Calculated properties

Calculations on SiO2 (No. 141) with PBEsol (remark: doubtful) yield a harmonic mean of the directional hole effective masses of 2.459 m₀. Calculations on PbHg3STe3 (No. 25) with PBEsol yield a harmonic mean of the directional hole effective masses of 1.407 m₀. With r²SCAN, we obtain for Sr3AsClBr2 (No. 123) (+1% (001) biaxial strain, out-of-plane dimension fixed) a harmonic mean of the directional hole effective masses of 0.427 m₀, an elastic strain energy of 1.627 meV atom⁻¹ and a mean in-plane normal stress in the tension-positive convention of 0.866 GPa. With OFR2, we obtain for CaInAlSe4 (No. 82) (remark: doubtful: it relaxed to a cell whose proportions differ from the given one's by over 8%) a harmonic mean of the directional hole effective masses of 1.198 m₀. Calculations on thortveitite-type In2Si2O7 (ε = +1.6% along [001], all other strain components zero) with r²SCAN (remark: doubtful) yield a harmonic mean of the directional hole effective masses of 2.342 m₀. With WC, we obtain for RbSc2TlSe4 (P-6m2) a harmonic mean of the directional hole effective masses of 0.512 m₀. Calculations on Mg8SeTe7 (No. 42) (under biaxial strain of -0.75% in the (100) plane) with r2SCAN+D3(BJ) yield a harmonic mean of the directional hole effective masses of 0.495 m₀. With rev-vdW-DF2, we obtain for BiS2 (No. 12) a harmonic mean of the directional hole effective masses of 0.318 m₀.